First-principles data

Crystal	Functional	Shortest distance across [Å]	Interface dipole [eV]
Nb5Te4(100)/Y2Ti2O7(110) stack	r2SCAN+rVV10	2.14	0.996